Simulation summary

At the r²SCAN+rVV10 level, Hf₀.₅Zr₀.₅O₂:Yb (12.5 cat%) in the monoclinic P21/c phase with compensating V_O on 3.12% of sites (stress-free, one quasi-random Hf14Zr14Yb4O62 cell) shows an Yb effective coordination number of 6.5, a mean bond length around Yb of 2.231 angstrom, a Hf effective coordination number of 6.5, a mean bond length around Hf of 2.118 angstrom, a Zr effective coordination number of 6.6 and a mean bond length around Zr of 2.137 angstrom.
At the r²SCAN+rVV10 level, vacancy-compensated Yb-doped Pca2₁ HfO₂, Yb on 18.8% of cation sites and vacancies on 4.69% of O sites (stress-free, one quasi-random Hf26Yb6O61 cell) (remark: the polar phase is strongly distorted; a more distorted form of the stress-free polar phase is lower) shows an Yb effective coordination number of 6.8, a mean bond length around Yb of 2.258 angstrom, a Hf effective coordination number of 6.5, a mean bond length around Hf of 2.126 angstrom, an O effective coordination number of 3.4 and a mean bond length around O of 2.145 angstrom.